Calculated properties

When the Rh2FeS4(110) surface in Fd-3m, No. 227 (FeRhS2 termination above S and, on the other side, S termination above Rh) is calculated with r²SCAN, the γ_avg is 1.09 J m-2 and the azimuthally averaged mean surface stress (tensile > 0) is 0.3 N/m.
When the L21 SnMnCu2(111) surface (Sn termination above Cu and, on the other side, Cu termination above Mn) is calculated with r²SCAN, the γ_avg is 1.16 J m-2 and the azimuthally averaged mean surface stress (tensile > 0) is 3.2 N/m.
When the (100) surface of Sc2MgTi in P4/mmm (ending in MgTi over 2 Sc and, on the other side, ending in 2 Sc over MgTi) is calculated with r²SCAN, the γ_avg is 1.41 J m-2 and the azimuthally averaged mean surface stress (tensile > 0) is 1.0 N/m.
We ran r²SCAN on the InCuPr(11-21) surface in P-62m, No. 189 (2 Cu termination above 2 Pr and, on the other side, CuIn termination above Pr) and found that its γ_avg is 1.04 J m-2 and its azimuthally averaged mean surface stress (tensile > 0) is 1.1 N/m.
We ran r²SCAN on the Ti2P(11-20) surface in P-62m, No. 189 (2 Ti termination above Ti and, on the other side, Ti termination above 3 P) and found that its γ_avg is 2.16 J m-2 and its azimuthally averaged mean surface stress (tensile > 0) is 1.9 N/m.
We ran r²SCAN on the Pd5La3Si(101) surface in Imma, No. 74 (La termination above La2Pd2 and, on the other side, Pd termination above La) and found that its γ_avg is 1.02 J m-2 and its azimuthally averaged mean surface stress (tensile > 0) is 1.0 N/m.
We ran r²SCAN on the Sn2CaO4(001) surface in Imma, No. 74 (Sn2O4 termination above Sn and, on the other side, Sn termination above 2 O) and found that its γ_avg is 0.77 J m-2, its offset of occupied surface levels above the VB edge is 0.30 eV, its surface LUMO depth below the bulk conduction band minimum is 0.66 eV and its azimuthally averaged mean surface stress (tensile > 0) is 0.9 N/m.
We ran r²SCAN on the Ru19La5P12(21-30) surface in P-62m, No. 189 (LaRu termination above RuP and, on the other side, LaP termination above Ru) and found that its γ_avg is 1.92 J m-2 and its azimuthally averaged mean surface stress (tensile > 0) is 1.2 N/m.
When the (100) surface of CaTaRh2 in P4/mmm (ending in CaTa over 2 Rh and, on the other side, ending in 2 Rh over CaTa) is calculated with r²SCAN, the γ_avg is 1.98 J m-2 and the azimuthally averaged mean surface stress (tensile > 0) is 0.1 N/m.
We ran r²SCAN on the Co4Fe3Ge(100) surface in P4/mmm, No. 123 (Fe2Co2 termination above FeCo2Ge and, on the other side, FeCo2Ge termination above Fe2Co2) and found that its γ_avg is 2.33 J m-2 and its azimuthally averaged mean surface stress (tensile > 0) is 3.1 N/m.
We ran r²SCAN on the (10-10) surface of CePt2B in P6222 (ending in 2 Pt over CeB and, on the other side, ending in Pt over Ce2B2) and found that its γ_avg is 1.58 J m-2 and its azimuthally averaged mean surface stress (tensile > 0) is 1.0 N/m.
We ran r²SCAN on the (001) surface of FeCo3 in P4/mmm (ending in Co over Co and Fe and, on the other side, ending in Co over Fe) and found that its γ_avg is 2.58 J m-2 and its azimuthally averaged mean surface stress (tensile > 0) is 2.3 N/m.
When the GaAgGeO4(112) surface in I-4, No. 82 (a half-occupied layer of O termination above AgGaGe and, on the other side, a half-occupied layer of O termination above 2 O and AgGaGe) is calculated with r²SCAN, the γ_avg is 1.00 J m-2, the offset of occupied surface levels above the VB edge is 0.40 eV and the azimuthally averaged mean surface stress (tensile > 0) is -0.2 N/m.
We ran r²SCAN on the Ni3CoSi4(011) surface in Pm, No. 6 (2 Si termination above 2 Ni and, on the other side, 2 Si termination above CoNi) and found that its γ_avg is 1.84 J m-2 and its azimuthally averaged mean surface stress (tensile > 0) is -0.8 N/m.
We ran r²SCAN on the GaSc3C(111) surface in Pm-3m, No. 221 (C termination above Sc3Ga and, on the other side, Sc3Ga termination above C) and found that its γ_avg is 2.31 J m-2 and its azimuthally averaged mean surface stress (tensile > 0) is 0.1 N/m.
When the Ir2La6O(001) surface in P2_1/c, No. 14 (O termination above 2 La and, on the other side, 2 La termination above LaIr) is calculated with r²SCAN, the γ_avg is 0.75 J m-2 and the azimuthally averaged mean surface stress (tensile > 0) is 0.2 N/m.
When the MoSnO4(101) surface in I4_1md, No. 109 (Sn termination above O and, on the other side, O termination above MoO2, O and Mo) is calculated with r²SCAN, the γ_avg is 0.97 J m-2 and the azimuthally averaged mean surface stress (tensile > 0) is 0.8 N/m.
When the Al5Ru6W(021) surface in Cmmm, No. 65 (a half-occupied layer of Ru termination above Al, Ru, Al, Ru, Al, Ru and W and, on the other side, a half-occupied layer of Ru termination above Al, Ru, Al, Ru and W) is calculated with r²SCAN, the γ_avg is 2.97 J m-2 and the azimuthally averaged mean surface stress (tensile > 0) is 2.5 N/m.
We ran r²SCAN on the Cr3B2(110) surface in P4/mbm, No. 127 (Cr termination above 2 Cr and, on the other side, B termination above Cr2B2, pattern: 2 of 2 that end so) and found that its γ_avg is 3.31 J m-2 and its azimuthally averaged mean surface stress (tensile > 0) is 2.3 N/m.
When the cubic Laves phase Ir2Ho(111) surface (a half-occupied layer of Ho termination above Ir and, on the other side, a half-occupied layer of Ho termination above 3 Ir) is calculated with r²SCAN, the γ_avg is 2.23 J m-2 and the azimuthally averaged mean surface stress (tensile > 0) is 2.7 N/m.
When the Pt3Sb(112) surface in I4/mmm, No. 139 (2 Pt termination above Pt and, on the other side, Pt termination above Sb) is calculated with r²SCAN, the γ_avg is 1.15 J m-2 and the azimuthally averaged mean surface stress (tensile > 0) is 2.6 N/m.
We ran r²SCAN on the Ga2BaSiS6(010) surface in P1, No. 1 (S termination above Ga and, on the other side, S termination above Ba) and found that its γ_avg is 0.41 J m-2, its offset of occupied surface levels above the VB edge is 0.40 eV and its azimuthally averaged mean surface stress (tensile > 0) is 0.3 N/m.
We ran r²SCAN on the (001) surface of La5Si4 in P41212 (ending in La over Si and, on the other side, ending in Si over La) and found that its γ_avg is 0.91 J m-2 and its azimuthally averaged mean surface stress (tensile > 0) is -0.4 N/m.
When the CaSr2TeO6(001) surface in P2_1/c, No. 14 (2 O termination above CaTe and, on the other side, O termination above 2 Sr) is calculated with r²SCAN, the γ_avg is 1.23 J m-2, the offset of occupied surface levels above the VB edge is 0.76 eV, the surface LUMO depth below the bulk conduction band minimum is 1.50 eV and the azimuthally averaged mean surface stress (tensile > 0) is 0.9 N/m.
When the ZnAuCa2(011) surface in Amm2, No. 38 (Ca termination above Au and, on the other side, Ca termination above Zn) is calculated with r²SCAN, the γ_avg is 0.78 J m-2 and the azimuthally averaged mean surface stress (tensile > 0) is 0.7 N/m.
We ran r2SCAN+rVV10 on the In2CuAgSe4(110) surface in I-4, No. 82 (Se termination above AgIn and, on the other side, CuInSe2 termination above Se) and found that its γ_avg is 0.50 J m-2 and its azimuthally averaged mean surface stress (tensile > 0) is 0.5 N/m.
We ran r2SCAN+U on the (010) surface of Ni(VO)2(PO4)2 in P21/c (ending in O over V and, on the other side, ending in P over NiO4) and found that its γ_avg is 1.33 J m-2 and its azimuthally averaged mean surface stress (tensile > 0) is 0.8 N/m.
When the (010) surface of InV2O6 in C2 (ending in V over 2 O and, on the other side, ending in InO2 over V) is calculated with r2SCAN+U, the γ_avg is 1.01 J m-2 and the azimuthally averaged mean surface stress (tensile > 0) is -1.2 N/m.
We ran r²SCAN on the AuAg3Ca2(20-1) surface in Cm, No. 8 (Ag termination above CaAg and, on the other side, Au termination above CaAg) and found that its γ_avg is 0.76 J m-2 and its azimuthally averaged mean surface stress (tensile > 0) is 0.4 N/m.
When the Ti8S3(001) surface in C2/m, No. 12 (S termination above Ti and, on the other side, S termination above Ti and Ti) is calculated with r²SCAN, the γ_avg is 1.78 J m-2 and the azimuthally averaged mean surface stress (tensile > 0) is 1.0 N/m.
When the (001) surface of SmCu2Sn2 in P4/nmm (ending in Sm over Sn and, on the other side, ending in Cu over 2 Sn) is calculated with r²SCAN, the γ_avg is 1.01 J m-2 and the azimuthally averaged mean surface stress (tensile > 0) is -0.1 N/m.
We ran r²SCAN on the CoFe7(011) surface in Immm, No. 71 (Fe termination above Co and, on the other side, Fe termination above Fe, Fe, Fe, Fe, Fe and Co) and found that its γ_avg is 2.63 J m-2 and its azimuthally averaged mean surface stress (tensile > 0) is 2.0 N/m.